First-principles data

Crystal & System & Functional & Remark & Dipole moment per step-edge period μ$_{step}$ (positive for a work function decrease) [D] \\
\hline
NiSi2 & open step along [11-2] on the (111) surface, fluorite structure, unreconstructed, terrace ending in a whole Si-Ni-Si layer, one layer high, from the vicinal (375) surface with terraces 9.5 Å wide, lowest-energy edge termination in PBEsol at midway chemical potentials, whose least coordinated atom is Si with 5 neighbours, with 1 more Si atom per period than the crystal and its terraces would have & PBEsol & such dipoles came out smaller than the few measured ones & -0.279 \\